Formula	Symmetry	Functional	Result
ordered Ta₀.₅Nb₀.₅S₂	#6	r2SCAN+rVV10	density 5.65 g/cm³; energy above competing phases -4 meV/atom
Ca₅V₃O₁₃	#174	derived from HSE06, and from the study of self-trapping (r2SCAN+rVV10, with the carrier's self-interaction removed)	computed band gap less the depth of the self-trapped hole's level 1.68 eV